Simulation summary

Task: estimate the LAK on r2SCAN geometries result for an In atom (neighbours O at 2.09, 2.10, 2.10 and 2.25 Å; nearest metal Ga at 3.21 Å; 2.03 Å from the defect) with the most spin in its sphere at an O vacancy with one H 3.3 Å away (charge 0; as H on metal; the missing O was bonded to 2 In, 1 Ga and 1 Zn; the metals nearest to the vacant site are In at 1.9 Å, In at 2.0 Å, In at 2.6 Å, In at 2.8 Å and Ga at 3.4 Å) in amorphous In-Ga-Zn oxide (In:Ga:Zn = 2:3:1) (remark: a learned potential made the glass; this form is never the stable one in HSE06).
Answer: atomic s spin population ρ$_{s}$ in the PAW sphere 0.064 electrons, l = 1 projected spin population in the atom's PAW augmentation sphere 0.039 electrons and d-orbital spin population in the atom's PAW sphere 0.012 electrons

Task: estimate the r2SCAN ΔSCF result for a pair made of the phosphorus vacancy and an interstitial hydrogen atom in cubic GaP (charge 0, atom: Ga with 3 P at 2.38 to 2.56 Å and 1 Ga at 2.81 Å, 2.0 Å from the defect) (remark: such values missed their lab check, which had only other elements; one k-point can split like atoms by about 0.3 eV).
Answer: E$_{B}$(Ga 2p) − E$_{B}$(Ga 2p, perfect crystal) -0.29 eV, initial-state contribution to the Ga 2p core-level shift relative to the perfect crystal -0.17 eV and core-hole screening component of the gallium 2p XPS chemical shift vs. the defect-free crystal -0.12 eV

Q: What does HSE06 give for a pair made of gallium at the hafnium position and scandium at the hafnium position in ordered Hf$_{0.5}$Zr$_{0.5}$O$_{2}$ [No. 7] (polar orthorhombic phase, Hf and Zr in alternate (001) planes, charge -1, spin 1/2, about C1 symmetry, nucleus: O with 1 Hf at 2.03 Å, 1 Ga at 2.06 Å and 1 Zr at 2.15 Å, 2.52 Å from the atom with the most spin) (remark: this charge is never the stable one)?
A: The isotropic ¹⁷O hyperfine constant A$_{iso}$ is -17.6 MHz, the axial component of the ¹⁷O hyperfine tensor, (A∥ − A$_{iso}$)/2 is -15.3 MHz, the ¹⁷O C$_{Q}$ is -2.05 MHz, the EFG asymmetry parameter η is 0.45, the Voronoi atomic spin population ρ is 0.087 electrons and the s contribution to the site's PAW-sphere spin magnetisation is 0.003 electrons.

Q: What does HSE06 ΔSCF give for a Zr atom (bonded to 7 O at 2.21 to 2.67 Å and 1 Zr at 3.68 Å; 2.0 Å from the defect's centre; 2.4 Å into the amorphous ZrO2 from the interface) at an O vacancy (charge -2; 4.2 Å into the amorphous ZrO2 from the interface) in a stack of a-ZrO$_{2}$/a-Al$_{2}$O$_{3}$ stack (remark: atoms' shifts narrowly missed their lab check; one small model of the interface)?
A: The Zr 3d core-electron binding energy shift (ΔCEBE), zeroed at the interior average of the amorphous ZrO$_{2}$ film without the defect is -2.39 eV.

Q: What does r2SCAN+rVV10 give for SiMe3(NHSiMe3) adsorbed on bare TiN(111), ending in Ti (coverage 0.68 per nm², reacted: split into Si2C6H13N (on Ti) and 6 × H (on Ti), 6 C-H bonds opened) (remark: this method missed its lab check; the slab's magnetism is unchecked; the slab's magnetism is probably much exaggerated; other products may be lower)?
A: The E$_{ads}$ for reactive adsorption from the gas phase (negative if exothermic) is -7.01 eV.

Task: estimate the HSE06 result for a pair made of germanium on a lattice site and an interstitial carbon atom in diamond cubic Si [No. 227] (total spin moment of 1 μB in the +1 charge state and 0 μB in the 0 charge state) (remark: such values missed their lab check).
Answer: PL band width W(0 K) for electron capture by the +1 state 0.14 eV and PL FWHM (0 K, hole capture, initial charge 0) 0.13 eV

Q: What does r2SCAN+rVV10//rev-vdW-DF2 give for the reaction Pt(MeCp)* + O* → Pt* + cyclo[C(CH3)(O)CHCHCHCH]* on Pt(111) (remark: the same calculation in rev-vdW-DF2 missed its lab check; the saddle is only one stage's, and another may be higher; the barrier may be too low, as DFT didn't follow the whole path; DFT didn't follow the whole path)?
A: The barrier height from the separately adsorbed reactants is 1.43 eV.

Q: What does RPBE//r2SCAN+rVV10 give for the etch step (*O)3Si(OH) + HF(g) + H2O(g) → (*O)2SiF(OH) + *OH + H2O(g) (HF breaking the Si-O back bond, with H2O as the proton's relay) on amorphous SiO2 with 1.4 free OH per nm² (at the Si that starts bonded to O at 1.62, O at 1.63, O at 1.65 and O at 1.66 Å, whose 1.66 Å bond breaks, 1.45 nm² cell) (remark: r2SCAN+rVV10 missed its lab check on barriers; one patch of a glass that a learned potential made; one site of one small amorphous model; the surface is metastable, as it has a lower form)?
A: The E$_{a}$ (from the adsorbed state) is 1.08 eV.

Q: What does r2SCAN+rVV10 on rescaled r2SCAN geometries give for the V_N–F complex in TiTaN$_{2}$ [No. 141] (remark: not checked against measurements; the real crystal is probably full of vacancies, unlike this ideal one)?
A: The log10 of the vacancy concentration per host atom required to trap 50% of the F at 100 °C is -45.8, the log10 of the vacancy concentration per host atom required to trap 50% of the F at 400 °C is -25.6 and the log10 of the vacancy concentration per host atom required to trap 50% of the F at 800 °C is -16.2.

Task: estimate the r2SCAN+rVV10 result for non-polar orthorhombic (Pbcn) Hf0.5Zr0.5O2 with C on 3.12% of the anion sites and compensating vacancies on 3.12% of the O sites (unstressed, disorder represented by a single Hf$_{16}$Zr$_{16}$C$_{2}$O$_{60}$ quasirandom cell).
Answer: average effective coordination number of C 3.7 and average bond length of C 2.219 Å

Q: What does rev-vdW-DF2 give for the reaction Mo(HN(CH3)2)(N(CH3)2)2(NH2)* → Mo(N(CH3)2)2(NH2)* + HN(CH3)2* on Mo/N-terminated β-Mo2N(001) (remark: this method missed its lab check; the program warned about an electronic state; only an estimate, as no saddle converged)?
A: The forward barrier E$_{a}$,fwd, referenced to the adsorbed reactant is 0.83 eV.

Q: What does rev-vdW-DF2 give for the reaction Rh(acac)(CO)$_{2}$* → Rh(CH$_{3}$C(O)CHC(CH$_{2}$)O)(CO)$_{2}$* + H* on Rh(211) precovered with 5.6 CH$_{3}$ per nm² (1.78 nm² cell, acac: acetylacetonate) (remark: this method missed its lab check on clean surfaces' barriers)?
A: The forward barrier E$_{a}$,fwd, referenced to the adsorbed reactant is 0.52 eV and the E$_{TS}$ − E(gas-phase reactant) is -1.82 eV.